Q: What does B3LYP-D4/C-PCM with 12 explicit outer waters give for the [Ni(C10H12N2O8)(H2O)]²⁻ anion in water (octahedral, triplet, ligand bound by 2 amine N and 3 carboxyl O; ligand, in any protonation state: ethylenediaminetetraacetate) (remark: a species may have a lower form)?
A: The mean bond length from Ni to the ligand's carboxyl O is 2.071 Å, the mean bond length from Ni to the ligand's amine N is 2.142 Å, the mean bond length from Ni to water is 2.062 Å, the number of hydrogen bonds donated to the outer waters is 1 and the number of hydrogen bonds accepted from the outer waters is 10.

Q: What does B3LYP-D4/C-PCM with 12 explicit outer waters give for the [Ni(C2O4)2(H2O)2]²⁻ anion in water (octahedral, triplet, ligand bound by 4 carboxyl O; ligand, in any protonation state: oxalate)?
A: The mean bond length from Ni to the ligand's carboxyl O is 2.067 Å, the mean bond length from Ni to water is 2.097 Å, the number of hydrogen bonds donated to the outer waters is 3 and the number of hydrogen bonds accepted from the outer waters is 9.